compound, space group, method, result
monoclinic C8H10N4Se2, C2/c, r2SCAN+rVV10, convex hull distance ΔE_hull 223 meV atom⁻¹; E_coh per atom 4.56 eV/atom; mass density 2.10 g cm⁻³
orthorhombic LiAgSnCl4, Imma, r2SCAN+rVV10, effective mass of electrons along the crystallographic a axis 0.60 m_e; conduction-band effective mass along b 0.98 m_e; electron effective mass along the c axis 1.8 m_e